First-principles data

## MnAlSi (I4mm), holes
r2SCAN with spin–orbit coupling results
remark: The undoped crystal's own electrons and holes change the coefficient by 10 μV/K or more up to 10¹⁸ per cm³ at 600 K and up to 10¹⁹ at 900 K, and the second set's often at heavier doping and lower temperature too. Those values, of which some even have their sign reversed, hang on the gap, and on giving electrons and holes the same relaxation time. HSE06 gives these bands a gap of 2.00 eV
Seebeck coefficient (1e+18 cm⁻³ doping, 300 K): 631 μV K⁻¹
Seebeck coefficient (1e+19 cm⁻³ doping, 300 K): 433 μV K⁻¹
Seebeck coefficient (1e+20 cm⁻³ doping, 300 K): 237 μV K⁻¹
Seebeck coefficient (1e+21 cm⁻³ doping, 300 K): 64 μV K⁻¹

## HfGa2Ba3O8 (P-3m1, trigonal), mobile electrons
r2SCAN with spin–orbit coupling results
Seebeck coefficient (1e+18 cm⁻³ doping, 300 K): -385 μV K⁻¹
Seebeck coefficient (1e+19 cm⁻³ doping, 300 K): -196 μV K⁻¹
Seebeck coefficient (1e+20 cm⁻³ doping, 300 K): -63 μV K⁻¹

## BiRhHf (F-43m, cubic), positive charge carriers (holes)
r2SCAN with spin–orbit coupling results
remark: The undoped crystal's own electrons and holes change the coefficient by 10 μV/K or more up to 10¹⁸ per cm³ at 600 K and up to 10¹⁹ at 900 K, and the second set's often at heavier doping and lower temperature too. Those values hang on the gap, and on giving electrons and holes the same relaxation time. HSE06 gives these bands a gap of 0.76 eV
Seebeck coefficient (1e+18 cm⁻³ doping, 300 K): 511 μV K⁻¹
Seebeck coefficient (1e+19 cm⁻³ doping, 300 K): 316 μV K⁻¹
Seebeck coefficient (1e+20 cm⁻³ doping, 300 K): 143 μV K⁻¹
Seebeck coefficient (1e+21 cm⁻³ doping, 300 K): 45 μV K⁻¹

## SiSeS (P2_1/c, monoclinic), mobile electrons
r2SCAN with spin–orbit coupling results
Seebeck coefficient (1e+18 cm⁻³ doping, 300 K): -635 μV K⁻¹
Seebeck coefficient (1e+19 cm⁻³ doping, 300 K): -437 μV K⁻¹
Seebeck coefficient (1e+20 cm⁻³ doping, 300 K): -242 μV K⁻¹
Seebeck coefficient (1e+21 cm⁻³ doping, 300 K): -76 μV K⁻¹

## Mg2AsPO7 (Cm), holes
r2SCAN with spin–orbit coupling results
Seebeck coefficient (1e+18 cm⁻³ doping, 300 K): 674 μV K⁻¹
Seebeck coefficient (1e+19 cm⁻³ doping, 300 K): 476 μV K⁻¹
Seebeck coefficient (1e+20 cm⁻³ doping, 300 K): 281 μV K⁻¹
Seebeck coefficient (1e+21 cm⁻³ doping, 300 K): 109 μV K⁻¹

## Mg2Si5N8 (Cc, monoclinic), mobile electrons
r2SCAN with spin–orbit coupling results
Seebeck coefficient (1e+18 cm⁻³ doping, 300 K): -386 μV K⁻¹
Seebeck coefficient (1e+19 cm⁻³ doping, 300 K): -197 μV K⁻¹
Seebeck coefficient (1e+20 cm⁻³ doping, 300 K): -61 μV K⁻¹

## TlPd3H (Pm-3m, cubic), mobile electrons
r2SCAN with spin–orbit coupling results
remark: The undoped crystal's own electrons and holes change the coefficient by 10 μV/K or more up to 10²¹ per cm³ at 300 K, up to 10²¹ at 600 K and up to 10²¹ at 900 K, and the second set's often at heavier doping and lower temperature too. Those values, of which some even have their sign reversed, hang on the overlap, and on giving electrons and holes the same relaxation time. r2SCAN can close a real gap. HSE06 gives these bands no gap
Seebeck coefficient (1e+18 cm⁻³ doping, 300 K): 9 μV K⁻¹
Seebeck coefficient (1e+19 cm⁻³ doping, 300 K): 8 μV K⁻¹
Seebeck coefficient (1e+20 cm⁻³ doping, 300 K): 8 μV K⁻¹
Seebeck coefficient (1e+21 cm⁻³ doping, 300 K): 7 μV K⁻¹

## PbZrO3 (Pbam), holes
r2SCAN with spin–orbit coupling results
Seebeck coefficient (1e+18 cm⁻³ doping, 300 K): 559 μV K⁻¹
Seebeck coefficient (1e+19 cm⁻³ doping, 300 K): 363 μV K⁻¹
Seebeck coefficient (1e+20 cm⁻³ doping, 300 K): 182 μV K⁻¹
Seebeck coefficient (1e+21 cm⁻³ doping, 300 K): 46 μV K⁻¹

## LaLiGe2 (Pnma, orthorhombic), positive charge carriers (holes)
HSE06 with spin–orbit coupling results
Seebeck coefficient (1e+18 cm⁻³ doping, 300 K): 5 μV K⁻¹
Seebeck coefficient (1e+19 cm⁻³ doping, 300 K): 5 μV K⁻¹
Seebeck coefficient (1e+20 cm⁻³ doping, 300 K): 5 μV K⁻¹
Seebeck coefficient (1e+21 cm⁻³ doping, 300 K): 7 μV K⁻¹

## Ag2BaS2 (P-3m1, trigonal), mobile electrons
HSE06 with spin–orbit coupling results
Seebeck coefficient (1e+18 cm⁻³ doping, 300 K): -300 μV K⁻¹
Seebeck coefficient (1e+19 cm⁻³ doping, 300 K): -126 μV K⁻¹
Seebeck coefficient (1e+20 cm⁻³ doping, 300 K): -34 μV K⁻¹

## ZnCd3O4 (Cmmm, orthorhombic), positive charge carriers (holes)
HSE06 with spin–orbit coupling results
Seebeck coefficient (1e+18 cm⁻³ doping, 300 K): 608 μV K⁻¹
Seebeck coefficient (1e+19 cm⁻³ doping, 300 K): 411 μV K⁻¹
Seebeck coefficient (1e+20 cm⁻³ doping, 300 K): 230 μV K⁻¹
Seebeck coefficient (1e+21 cm⁻³ doping, 300 K): 101 μV K⁻¹

## Ba2S3 (I41md), electrons
r2SCAN with spin–orbit coupling results
Seebeck coefficient (1e+18 cm⁻³ doping, 300 K): -692 μV K⁻¹
Seebeck coefficient (1e+19 cm⁻³ doping, 300 K): -493 μV K⁻¹
Seebeck coefficient (1e+20 cm⁻³ doping, 300 K): -298 μV K⁻¹
Seebeck coefficient (1e+21 cm⁻³ doping, 300 K): -108 μV K⁻¹

## PbSb2O6-type SrSb2O6, mobile electrons
HSE06 with spin–orbit coupling results
Seebeck coefficient (1e+18 cm⁻³ doping, 300 K): -383 μV K⁻¹
Seebeck coefficient (1e+19 cm⁻³ doping, 300 K): -194 μV K⁻¹
Seebeck coefficient (1e+20 cm⁻³ doping, 300 K): -59 μV K⁻¹

## alpha-NdB3O6, mobile electrons
HSE06 hybrid DFT results
Seebeck coefficient (1e+18 cm⁻³ doping, 300 K): -708 μV K⁻¹
Seebeck coefficient (1e+19 cm⁻³ doping, 300 K): -510 μV K⁻¹
Seebeck coefficient (1e+20 cm⁻³ doping, 300 K): -312 μV K⁻¹
Seebeck coefficient (1e+21 cm⁻³ doping, 300 K): -120 μV K⁻¹

## GaHg2CuSe4 (I-42m, tetragonal), mobile electrons
r2SCAN with spin–orbit coupling results
remark: The undoped crystal's own electrons and holes change the coefficient by 10 μV/K or more up to 10¹⁸ per cm³ at 300 K, up to 10¹⁹ at 600 K and up to 10¹⁹ at 900 K, and the second set's often at heavier doping and lower temperature too. Those values hang on the gap, and on giving electrons and holes the same relaxation time. r2SCAN can close a real gap
Seebeck coefficient (1e+18 cm⁻³ doping, 300 K): -80 μV K⁻¹
Seebeck coefficient (1e+19 cm⁻³ doping, 300 K): -47 μV K⁻¹

## HgCdS2 (P-4m2), holes
r2SCAN with spin–orbit coupling results
remark: The undoped crystal's own electrons and holes change the coefficient by 10 μV/K or more up to 10¹⁸ per cm³ at 600 K and up to 10¹⁹ at 900 K, and the second set's often at heavier doping and lower temperature too. Those values, of which some even have their sign reversed, hang on the gap, and on giving electrons and holes the same relaxation time. r2SCAN usually makes a gap too narrow. HSE06 gives these bands a gap of 1.22 eV
Seebeck coefficient (1e+18 cm⁻³ doping, 300 K): 583 μV K⁻¹
Seebeck coefficient (1e+19 cm⁻³ doping, 300 K): 386 μV K⁻¹
Seebeck coefficient (1e+20 cm⁻³ doping, 300 K): 200 μV K⁻¹
Seebeck coefficient (1e+21 cm⁻³ doping, 300 K): 61 μV K⁻¹

## HfSe3 (P21/m), electrons
HSE06 with spin–orbit coupling results
Seebeck coefficient (1e+18 cm⁻³ doping, 300 K): -556 μV K⁻¹
Seebeck coefficient (1e+19 cm⁻³ doping, 300 K): -359 μV K⁻¹
Seebeck coefficient (1e+20 cm⁻³ doping, 300 K): -173 μV K⁻¹
Seebeck coefficient (1e+21 cm⁻³ doping, 300 K): -43 μV K⁻¹

## In3GeO6 (Cmc2_1, orthorhombic), positive charge carriers (holes)
r2SCAN with spin–orbit coupling results
remark: The undoped crystal's own electrons and holes change the coefficient by 10 μV/K or more up to 10²¹ per cm³ at 300 K, up to 10²¹ at 600 K and up to 10²¹ at 900 K, and the second set's often at heavier doping and lower temperature too. Those values, of which some even have their sign reversed, hang on the overlap, and on giving electrons and holes the same relaxation time. r2SCAN can close a real gap. HSE06 gives these bands no gap
Seebeck coefficient (1e+18 cm⁻³ doping, 300 K): 0 μV K⁻¹
Seebeck coefficient (1e+19 cm⁻³ doping, 300 K): 0 μV K⁻¹
Seebeck coefficient (1e+20 cm⁻³ doping, 300 K): -1 μV K⁻¹
Seebeck coefficient (1e+21 cm⁻³ doping, 300 K): -3 μV K⁻¹

## GaLa2N3 (C2/c, monoclinic), positive charge carriers (holes)
HSE06 with spin–orbit coupling results
Seebeck coefficient (1e+18 cm⁻³ doping, 300 K): 544 μV K⁻¹
Seebeck coefficient (1e+19 cm⁻³ doping, 300 K): 350 μV K⁻¹
Seebeck coefficient (1e+20 cm⁻³ doping, 300 K): 181 μV K⁻¹
Seebeck coefficient (1e+21 cm⁻³ doping, 300 K): 75 μV K⁻¹

## SnSbBS4 (P2_1, monoclinic), mobile electrons
HSE06 with spin–orbit coupling results
Seebeck coefficient (1e+18 cm⁻³ doping, 300 K): -482 μV K⁻¹
Seebeck coefficient (1e+19 cm⁻³ doping, 300 K): -290 μV K⁻¹
Seebeck coefficient (1e+20 cm⁻³ doping, 300 K): -133 μV K⁻¹
Seebeck coefficient (1e+21 cm⁻³ doping, 300 K): -56 μV K⁻¹

## HgMgO2 (R-3m, rhombohedral), positive charge carriers (holes)
HSE06 with spin–orbit coupling results
Seebeck coefficient (1e+18 cm⁻³ doping, 300 K): 622 μV K⁻¹
Seebeck coefficient (1e+19 cm⁻³ doping, 300 K): 426 μV K⁻¹
Seebeck coefficient (1e+20 cm⁻³ doping, 300 K): 246 μV K⁻¹
Seebeck coefficient (1e+21 cm⁻³ doping, 300 K): 115 μV K⁻¹

## HgCu2GeSe3S (Cm, monoclinic), mobile electrons
r2SCAN with spin–orbit coupling results
remark: The undoped crystal's own electrons and holes change the coefficient by 10 μV/K or more up to 10¹⁸ per cm³ at 300 K, up to 10¹⁹ at 600 K and up to 10¹⁹ at 900 K, and the second set's often at heavier doping and lower temperature too. Those values hang on the gap, and on giving electrons and holes the same relaxation time. r2SCAN usually makes a gap too narrow. HSE06 gives these bands a gap of 0.58 eV
Seebeck coefficient (1e+18 cm⁻³ doping, 300 K): -95 μV K⁻¹
Seebeck coefficient (1e+19 cm⁻³ doping, 300 K): -58 μV K⁻¹
Seebeck coefficient (1e+20 cm⁻³ doping, 300 K): -54 μV K⁻¹

## CdMgSi2As4 (I-4, tetragonal), positive charge carriers (holes)
r2SCAN with spin–orbit coupling results
Seebeck coefficient (1e+18 cm⁻³ doping, 300 K): 409 μV K⁻¹
Seebeck coefficient (1e+19 cm⁻³ doping, 300 K): 236 μV K⁻¹
Seebeck coefficient (1e+20 cm⁻³ doping, 300 K): 136 μV K⁻¹
Seebeck coefficient (1e+21 cm⁻³ doping, 300 K): 73 μV K⁻¹

## Ag3NSeO3 (R3c, rhombohedral), positive charge carriers (holes)
r2SCAN with spin–orbit coupling results
remark: The undoped crystal's own electrons and holes change the coefficient by 10 μV/K or more up to 10¹⁹ per cm³ at 900 K, and the second set's often at heavier doping and lower temperature too. Those values, of which some even have their sign reversed, hang on the gap, and on giving electrons and holes the same relaxation time. r2SCAN usually makes a gap too narrow. HSE06 gives these bands a gap of 1.84 eV
Seebeck coefficient (1e+18 cm⁻³ doping, 300 K): 724 μV K⁻¹
Seebeck coefficient (1e+19 cm⁻³ doping, 300 K): 525 μV K⁻¹
Seebeck coefficient (1e+20 cm⁻³ doping, 300 K): 328 μV K⁻¹
Seebeck coefficient (1e+21 cm⁻³ doping, 300 K): 139 μV K⁻¹

## HfTi2Ni4Sb4 (I-42m), electrons
HSE06 with spin–orbit coupling results
Seebeck coefficient (1e+18 cm⁻³ doping, 300 K): -545 μV K⁻¹
Seebeck coefficient (1e+19 cm⁻³ doping, 300 K): -349 μV K⁻¹
Seebeck coefficient (1e+20 cm⁻³ doping, 300 K): -172 μV K⁻¹
Seebeck coefficient (1e+21 cm⁻³ doping, 300 K): -54 μV K⁻¹

## BiSO4F (C2/m, monoclinic), mobile electrons
HSE06 with spin–orbit coupling results
Seebeck coefficient (1e+18 cm⁻³ doping, 300 K): -574 μV K⁻¹
Seebeck coefficient (1e+19 cm⁻³ doping, 300 K): -376 μV K⁻¹
Seebeck coefficient (1e+20 cm⁻³ doping, 300 K): -189 μV K⁻¹
Seebeck coefficient (1e+21 cm⁻³ doping, 300 K): -53 μV K⁻¹

## Zn2GaAsO6 (C2/c), electrons
r2SCAN with spin–orbit coupling results
Seebeck coefficient (1e+18 cm⁻³ doping, 300 K): -324 μV K⁻¹
Seebeck coefficient (1e+19 cm⁻³ doping, 300 K): -144 μV K⁻¹
Seebeck coefficient (1e+20 cm⁻³ doping, 300 K): -39 μV K⁻¹

## LiCsBr2 (P4/nmm, tetragonal), mobile electrons
HSE06 with spin–orbit coupling results
Seebeck coefficient (1e+18 cm⁻³ doping, 300 K): -360 μV K⁻¹
Seebeck coefficient (1e+19 cm⁻³ doping, 300 K): -174 μV K⁻¹
Seebeck coefficient (1e+20 cm⁻³ doping, 300 K): -50 μV K⁻¹

## Ga3Pb3Ge2SbO14 (P321, trigonal), positive charge carriers (holes)
r2SCAN with spin–orbit coupling results
Seebeck coefficient (1e+18 cm⁻³ doping, 300 K): 615 μV K⁻¹
Seebeck coefficient (1e+19 cm⁻³ doping, 300 K): 417 μV K⁻¹
Seebeck coefficient (1e+20 cm⁻³ doping, 300 K): 225 μV K⁻¹
Seebeck coefficient (1e+21 cm⁻³ doping, 300 K): 65 μV K⁻¹

## VBiBaO5 (P-1, triclinic), mobile electrons
HSE06 with spin–orbit coupling results
Seebeck coefficient (1e+18 cm⁻³ doping, 300 K): -658 μV K⁻¹
Seebeck coefficient (1e+19 cm⁻³ doping, 300 K): -460 μV K⁻¹
Seebeck coefficient (1e+20 cm⁻³ doping, 300 K): -266 μV K⁻¹
Seebeck coefficient (1e+21 cm⁻³ doping, 300 K): -97 μV K⁻¹

## hexagonal InYO3 (P6_3cm, hexagonal), positive charge carriers (holes)
r2SCAN with spin–orbit coupling results
Seebeck coefficient (1e+18 cm⁻³ doping, 300 K): 742 μV K⁻¹
Seebeck coefficient (1e+19 cm⁻³ doping, 300 K): 544 μV K⁻¹
Seebeck coefficient (1e+20 cm⁻³ doping, 300 K): 348 μV K⁻¹
Seebeck coefficient (1e+21 cm⁻³ doping, 300 K): 164 μV K⁻¹

## Al2MgSiN4 (I-42m, tetragonal), mobile electrons
HSE06 with spin–orbit coupling results
Seebeck coefficient (1e+18 cm⁻³ doping, 300 K): -372 μV K⁻¹
Seebeck coefficient (1e+19 cm⁻³ doping, 300 K): -185 μV K⁻¹
Seebeck coefficient (1e+20 cm⁻³ doping, 300 K): -54 μV K⁻¹